Calculations on the gadolinium plutonium oxide GdPuO₄ (I4₁/amd) with r2SCAN+U yield an E_form of -3.4 eV atom⁻¹.

With r2SCAN meta-GGA, we obtain for the thallium hafnium tantalum oxide TlHfTaO₆ (P4₂nm) a Vzz at the Tl nucleus of 12.2 ×10²¹ V/m², a η of the EFG at Tl of 0.55, a Vzz at the Hf nucleus of 12.4 ×10²¹ V/m², a η of the EFG at Hf of 0.11, a Hf NQCC (absolute value) of 1011 MHz and a Hf NQR frequency ν_NQR (highest line) of 216 MHz.

Calculations on CaAl2Si2O7(OH)2·H2O (Pnma) with r2SCAN shifted to the HSE06 gap yield an index of refraction along a at a wavelength of 589 nm of 1.67, a n (E ∥ b, λ = 589 nm) of 1.64 and a RI at 589 nm (along c) of 1.65.

Calculations on V₈Sn intermetallic (I4/mmm) with r2SCAN meta-GGA yield a 3d-projected local density of states at the Fermi level per eV per vanadium atom of 0.99, a 5s-projected local density of states at the Fermi level per eV per tin atom of 0.016 and a 5p-projected local density of states at the Fermi level per eV per tin atom of 0.16.